DFT results

Q: What does r²SCAN+U give for AgMoF8 (space group P4/n, #85)?
A: The E_f is -2.09 eV per atom.

Q: What does r2SCAN give for La2Mn3O9 (space group P-3m1, #164)?
A: The magnetic moment is 0.00 Bohr magnetons per atom.

Q: What does PBE give for Ag3GdCl6 (space group R-3, #148)?
A: The V/N is 45.4 Å^3/atom.

Q: What does HSE06 give for ZnHfF6 (space group P312)?
A: The theoretical minimum direct band gap is 8.98 eV.